Simulation summary

crystal & symmetry & system & functional & result \\
\hline
Y3Si2 & R-3 & (11-26) surface & r2SCAN meta-GGA & E_vac − EF 3.18 eV \\
Mg₃Mo₇O₂₄ & No. 146 & - & r2SCAN+U & computed minimum direct energy gap 2.46 eV \\